When Be on Al's site next to a vacancy of N in wurtzite AlN (P63mc) (charge +2, Cs symmetry) is calculated with RPBE at r2SCAN's lattice, the mean distance from Be to 3 N neighbours (for the defect's Be, 72-site cell, one k-point) is 1.694 Å.